According to HSE06 on r2SCAN geometries, a Ga atom (bonded to 4 O; 3.72 Å from the defect) at an O vacancy holding one H (charge +1; as H on metal; the missing O was bonded to 2 Ga and 1 Zn; nearest metals Ga at 1.8 Å, Zn at 2.1 Å, Ga at 2.7 Å, Ga at 3.6 Å and Ga at 3.6 Å) in a-Ga-Zn-O (cation ratio Ga:Zn = 2:1) (remark: such values missed their lab check; a learned potential made the glass) has a C_Q(⁷¹Ga) of 24.8 MHz.
According to r²SCAN, a Ga atom (bonded to 4 O; 3.50 Å from the defect) (the higher in coupling of 2 such) at an O vacancy holding two H (charge +2; as one H on metal and a hydroxyl; the missing O was bonded to 2 In and 1 Ga; nearest metals Ga at 1.9 Å, In at 2.7 Å, Ga at 3.0 Å, Ga at 3.2 Å and In at 3.4 Å) in a-In-Ga-O (cation ratio In:Ga = 1:2) (remark: such values missed their lab check; a learned potential made the glass) has a C_Q(⁷¹Ga) of 17.9 MHz and an asymmetry η_Q of the quadrupole coupling tensor of 0.89.
At the LAK on r2SCAN geometries level, a Ga atom (bonded to 5 O; 3.23 Å from the defect) at an O vacancy (charge +2; the missing O was bonded to 1 In, 1 Ga and 1 Zn; nearest metals Ga at 2.4 Å, Zn at 2.6 Å, In at 2.6 Å, Ga at 2.8 Å and Ga at 2.9 Å) in amorphous oxide with a metal composition of In:Ga:Zn = 1:4:1 (remark: such values missed their lab check; a learned potential made the glass) shows a C_Q(⁷¹Ga) of 12.5 MHz.
At the HSE06 on r2SCAN geometries level, a Ga atom (bonded to 4 O; 3.79 Å from the defect) at an O vacancy (charge +2; the missing O was bonded to 3 Ga; nearest metals Ga at 1.8 Å, Ga at 1.9 Å, Ga at 3.3 Å, Ga at 3.5 Å and Ga at 3.6 Å) in a-In-Ga-O (cation ratio In:Ga = 1:5) (remark: such values missed their lab check; a learned potential made the glass; includes a lasting rearrangement of the glass) shows a C_Q(⁷¹Ga) of 24.6 MHz.
According to r²SCAN, a Ga atom (bonded to 4 O; to 5 O without the defect; 3.53 Å from the defect) at interstitial H (charge -1; as a hydroxyl; nearest metals In at 2.6 Å, Ga at 2.8 Å, In at 2.9 Å, Ga at 3.0 Å and In at 3.1 Å) in amorphous oxide with a metal composition of In:Ga:Zn = 2:3:1 (remark: such values missed their lab check; a learned potential made the glass; metals trap two of the electrons, and in HSE06 such forms are almost never as stable as charge +1; includes a lasting rearrangement of the glass; the sign means little, as η is near 1) has a C_Q(⁷¹Ga) of -16.3 MHz and an asymmetry η_Q of the quadrupole coupling tensor of 1.
At the r²SCAN level, a Ga atom (bonded to 4 O; 3.94 Å from the defect) at an O vacancy holding one H (charge +1; as H on metal; the missing O was bonded to 1 In and 2 Ga; nearest metals Ga at 1.8 Å, Ga at 2.0 Å, In at 2.6 Å, In at 3.3 Å and In at 3.3 Å) in a-In-Ga-O (cation ratio In:Ga = 2:1) (remark: such values missed their lab check; a learned potential made the glass) shows a C_Q(⁷¹Ga) of 28.8 MHz and an asymmetry η_Q of the quadrupole coupling tensor of 0.59.
At the HSE06 on r2SCAN geometries level, a Ga atom (bonded to 4 O; 2.25 Å from the defect) at an O vacancy (charge +2; the missing O was bonded to 3 Ga; nearest metals Ga at 1.8 Å, Ga at 1.8 Å, Ga at 2.3 Å, Zn at 3.3 Å and Zn at 3.4 Å) in a-Ga-Zn-O (cation ratio Ga:Zn = 1:1) (remark: such values missed their lab check; a learned potential made the glass; includes a lasting rearrangement of the glass) shows a C_Q(⁷¹Ga) of 15.8 MHz.
At the r²SCAN level, a Ga atom (bonded to 4 O; 3.27 Å from the defect) at interstitial H (charge -1; as H on metal; nearest metals Zn at 1.7 Å, Ga at 1.7 Å, Ga at 2.6 Å, Ga at 2.6 Å and Ga at 3.3 Å) in a-Ga-Zn-O (cation ratio Ga:Zn = 5:1) (remark: such values missed their lab check; a learned potential made the glass; usually not the lowest form at this charge; the sign means little, as η is near 1) shows a C_Q(⁷¹Ga) of -12.2 MHz and an asymmetry η_Q of the quadrupole coupling tensor of 0.99.